DFT results

triclinic PbCu6MnW8O32 in #1
functional: r2SCAN+U
theoretical density: 7.83 g/cm³
energy relative to the most stable decomposition products: 27 meV atom⁻¹

TiHg2 in P63/mmc, no spin
functional: r2SCAN meta-GGA
theoretical density: 12.34 g/cm³
cohesive energy (E_coh): 1.78 eV/atom
DOS(EF): 0.838 per eV per atom

tetragonal Ta6Ni16Ga4Ge3 in #139
functional: r2SCAN meta-GGA
theoretical density: 11.49 g/cm³
energy relative to the most stable decomposition products: 22 meV atom⁻¹
cohesive energy (E_coh): 5.38 eV/atom
DOS(EF): 0.52 per eV per atom

monoclinic germanium oxide in #8
functional: r2SCAN meta-GGA
theoretical density: 6.05 g/cm³
energy relative to the most stable decomposition products: 26 meV atom⁻¹
cohesive energy (E_coh): 4.98 eV/atom
experiment: GeO2 (phase not stated): density = 4.228 g/cm³ (given as specific gravity), cohesive energy = 340.9 kcal/mol (atomization energy per formula unit)

monoclinic Bi31MoAs16S31Cl in #6
functional: r2SCAN+rVV10
theoretical density: 7.13 g/cm³
energy relative to the most stable decomposition products: 48 meV atom⁻¹
cohesive energy (E_coh): 3.18 eV/atom

AgBiI4 in P4122
functional: r2SCAN+rVV10
theoretical density: 6.02 g/cm³
energy relative to the most stable decomposition products: 2 meV atom⁻¹
cohesive energy (E_coh): 2.35 eV/atom

monoclinic Cu2MgSiTe4 in #7
functional: r2SCAN+rVV10
theoretical density: 5.22 g/cm³
energy relative to the most stable decomposition products: 37 meV atom⁻¹
cohesive energy (E_coh): 3.42 eV/atom

hexagonal Zr2Os3Ga in #194
functional: DFT-LDA
theoretical density: 14.18 g/cm³
energy relative to the most stable decomposition products: 101 meV atom⁻¹
DOS(EF): 1.11 per eV per atom